Calculated properties

Crystal  Space group  Case  Theory  Calculated bandgap energy [eV]
AgPN2  I-42d  -  vdW-DF3-opt1  1.96
Li2CdSnTe3Se  Cm  -  GGA-PBEsol  0.70
YNiHgGe2  I-4m2  +0.75% biaxial strain in the (001) plane  HISS  0.00
Ni-Au-In compound NiAu3In2  P-3m1  -  SCAN+rVV10  0.00